According to r2SCAN meta-GGA, Li4Au2CdGe (P-4m2, #115) has a formation energy from the elements of -0.46 eV atom⁻¹.
According to r2SCAN+U+rVV10 shifted to the HSE06 gap, SrAg2MnCl6 (R-3, #148) has a refractive index extrapolated to infinite wavelength of 1.79, an ε_inf of 3.21, a refractive index at a wavelength of 589 nm of 1.82, a double refraction at long wavelengths of 0.020, a birefringence at 589 nm of 0.022 and a constringence of 39.
According to r2SCAN meta-GGA, Ag5ZnGa2 (Immm, #71) has an average QTAIM charge of Ag of -0.15 e, an average QTAIM charge of Zn of 0.31 e and an average QTAIM charge of Ga of 0.23 e.
According to r2SCAN meta-GGA, wadeite (K2ZrSi3O9) has a hole effective mass m_h* in the (001) plane of 9.2 mₑ and an effective hole mass along the crystallographic c axis of 3.3 mₑ.
At the r2SCAN meta-GGA level, Zr3Co2Ge3 (Cmcm, #63) shows a minimum cobalt–germanium bond distance d_min of 2.32 Å and a minimum zirconium–germanium bond distance d_min of 2.72 Å.
At the r2SCAN+rVV10 level, Rb2ZrTeS2 (Cmcm, #63) shows a hole effective mass along the b axis of 0.48 mₑ, an effective hole mass along the crystallographic c axis of 1.0 mₑ and a hole effective mass along the a axis of 8.9 mₑ.
According to HSE06 hybrid DFT, K3TlPu2Se6 (C2/m, #12) has a calculated direct gap E_g^dir of 0.61 eV.
At the r2SCAN meta-GGA level, YPd5S (P4/mmm, #123) shows a Fermi-level DOS projected onto Y 4d orbitals (per eV per Y atom) of 0.37, a Fermi-level DOS projected onto Pd 4d orbitals (per eV per Pd atom) of 0.40 and a Fermi-level DOS projected onto S 3p orbitals (per eV per S atom) of 0.75.
At the r2SCAN+rVV10 level, Sr6Si2NF (Fm-3m, #225) shows an energy separation ΔE to the next valence band of 0.00 eV.
At the r2SCAN meta-GGA level, MoNiB (Pnma) shows a real relative permittivity (n² − k²) at 633 nm of 6.6 and an imaginary part of the dielectric constant at a wavelength of 633 nm of 31.
At the HSE06 hybrid DFT level, Ti3Ni2Si3 (Cmcm) shows a calculated band gap of 0.00 eV.
At the r2SCAN+rVV10 shifted to the HSE06 gap level, BaSnS3 (Cmcm, #63) shows a refractive index at 589 nm for light polarized along a of 2.96, a refractive index along the b axis at 589 nm of 2.83 and a RI at 589 nm (along c) of 2.95.
At the r2SCAN meta-GGA level, Zr4InN2 (Cmcm) shows an intensity reflection coefficient at 450 nm of 46 %, an intensity reflection coefficient at 550 nm of 47 %, an intensity reflection coefficient at 633 nm of 51 % and an intensity reflection coefficient at 650 nm of 51 %.
At the r2SCAN meta-GGA level, K2(PF6)Br (C2/m) shows an electron density-of-states effective mass of 0.53 mₑ, a conduction band effective density of states N_c at 300 K of 9.6e+18 cm⁻³, an energy separation between the two lowest conduction bands of 1.75 eV, a hole effective mass m_h* of 42 mₑ, a m*_DOS,h of 32 mₑ and an effective density of states at the valence band edge at 300 K of 4.5e+21 cm⁻³.
According to r2SCAN meta-GGA, Ni8RhPt2 (C2/m, #12) has a ρλ along the worst axis of 9.03 ×10⁻¹⁶ Ω m² and a transport spin polarization of 29 %.
According to HSE06 hybrid DFT, C6H2Cl4 (P21/c) has a calculated band gap of 4.49 eV.
At the r2SCAN+rVV10 level, PtAuInTe3 (Cmcm, #63) shows a Fermi-level DOS projected onto Pt 5d orbitals (per eV per Pt atom) of 0.24, a Fermi-level DOS projected onto Au 5d orbitals (per eV per Au atom) of 0.13, a Fermi-level DOS projected onto In 5s orbitals (per eV per In atom) of 0.16, a Fermi-level DOS projected onto In 5p orbitals (per eV per In atom) of 0.20, a Fermi-level DOS projected onto Te 5s orbitals (per eV per Te atom) of 0.025 and a Fermi-level DOS projected onto Te 5p orbitals (per eV per Te atom) of 0.34.
According to r2SCAN meta-GGA, Ni2PtCu2Ga2 (C2/m, #12) has a Fermi-level DOS projected onto Ni 3d orbitals (per eV per Ni atom) of 0.78, a Fermi-level DOS projected onto Pt 5d orbitals (per eV per Pt atom) of 0.22, a Fermi-level DOS projected onto Cu 3d orbitals (per eV per Cu atom) of 0.13, a Fermi-level DOS projected onto Ga 4s orbitals (per eV per Ga atom) of 0.077 and a Fermi-level DOS projected onto Ga 4p orbitals (per eV per Ga atom) of 0.32.
According to HSE06 hybrid DFT, CsCl4F (C2/m, #12) has a calculated band gap of 3.81 eV.
According to r2SCAN+rVV10, Tl2InGaBr4 (P2/m) has an occupation n_6s per Tl atom of 1.9, a DOS-weighted average of E − E_VBM over occupied Tl 6s states of -4.75 eV, an occupation n_6p per Tl atom of 0.8, an occupation n_5s per In atom of 1.9, a DOS-weighted average of E − E_VBM over occupied In 5s states of -2.84 eV and an occupation n_5p per In atom of 0.9.
At the r2SCAN meta-GGA level, La2Pd4Zn3Al (P-4m2, #115) shows a calculated band gap of 0.00 eV.
According to r2SCAN shifted to the HSE06 gap + spin-orbit coupling, bismuth tin oxide (Cc, #9) has a refractive index extrapolated to infinite wavelength of 2.23, an ε_inf of 4.97, a refractive index at a wavelength of 589 nm of 2.32, a double refraction at long wavelengths of 0.028, a birefringence at 589 nm of 0.032 and a constringence of 18.
At the r2SCAN meta-GGA level, La2Fe2O5S2 (C2/m, #12) shows an average atomic basin volume of lanthanum from Bader analysis of 18.9 Å3, an average atomic basin volume of iron from Bader analysis of 9.4 Å3, an average atomic basin volume of oxygen from Bader analysis of 15.2 Å3 and an average atomic basin volume of sulfur from Bader analysis of 25.2 Å3.
At the r2SCAN+rVV10 shifted to the HSE06 gap level, K2CeAcSe4 (P2/m, #10) shows a refractive index extrapolated to infinite wavelength of 2.04, an ε_inf of 4.17, a refractive index at a wavelength of 589 nm of 2.10, a double refraction at long wavelengths of 0.095, a birefringence at 589 nm of 0.109 and a constringence of 24.